Computed values

| crystal | symmetry | system | functional | remark | result |
|---|---|---|---|---|---|
| TaAlB | Cmcm | with the lattice vectors of MoAlB | DFT (LDA) | - | density of states N(E) averaged over approximately EF ± 0.2 eV 0.345 states/eV per atom |
| Ga4Se2Te3S | P1 | - | hybrid DFT (HSE06) | doubtful: it includes the strain energy of another functional's geometry | mixing energy relative to Ga2SeTe2 and Ga2SeS2 in the Imm2 structure 18.86 meV per atom |
| Mg2OS | Pmmn | at 2 gigapascals | DFT-PBEsol | without LO-TO splitting | maximum zone-center phonon frequency (no LO-TO splitting) 618 cm⁻¹ |
| Zr4PtCu | P4/mmm | - | DFT (r2SCAN) | - | density of states N(E) averaged over approximately EF ± 0.4 eV 0.651 states/eV per atom |
| Li2Mg2TlGaO6 | C2 | - | DFT (r2SCAN) | - | smallest first-neighbour distance of lithium 2.078 Å; maximum first-shell bond length around lithium 2.325 Å |
| AlGa3S4 | C2 | - | DFT (r2SCAN) | - | lowest q = 0 optical phonon frequency ν_opt (minus sign if imaginary) -122.9 cm⁻¹; mean electronic dielectric constant ε∞ 7.210; mean long-wavelength refractive index 2.685 |
| CaYPt4In2 | P-6m2 | - | PET-OMat-S (machine-learned potential) | without LO-TO splitting | maximum zone-center phonon frequency (no LO-TO splitting) 204 cm⁻¹ |
| MgHgSn2As3P | P1 | - | DFT (LDA) | - | mean atomic volume 26.8 Å3/atom |